Computed values

We ran PBEsol ΔSCF on r2SCAN+rVV10 geometries on a surface Ti atom (bonded to 5 N, and to O of the adsorbate; 0.1 Å above the adsorbate-free surface's top heavy atom; one of 2 alike) beside intact adsorbed O3 on pristine TiN(100) (θ = 0.86 nm⁻²) (remark: its lab check passed, but had no case like this; at best metastable, as a reacted form is lower) and found that its core-level Ti 2p3/2 binding-energy shift (relative to the substrate's own line) is 0.38 eV.